Calculated properties

crystal & case & functional & remark & C_Q(⁶⁷Zn) [MHz] \\
\hline
a-InGaZnO$_4$ cooled at a rate of 270 × 10¹² K/s & Zn atom (bonded to 5 O; to 6 O without the defect; 3.58 Å from the defect) at an O vacancy (charge +2; the missing O was bonded to 3 In and 1 Zn; nearest metals In at 1.8 Å, Zn at 2.2 Å, In at 2.4 Å, In at 2.6 Å and Zn at 3.3 Å) & LAK on r2SCAN geometries & such values missed their lab check; a learned potential made the glass; includes a lasting rearrangement of the glass & -17.3 \\